Computed values

We ran r²SCAN+rVV10 on one Sn atom on free-standing pristine graphene (at the transition state for passing through) and found that its distance from the sheet's mid-plane is 0.33 Å, its Bader charge of Sn is 1.60 e, its Hirshfeld moment of Sn is 0.21 μB, its net spin moment is 2 μB, its shortest Sn-C distance is 2.00 Å and its deformation energy of the sheet is 14.53 eV.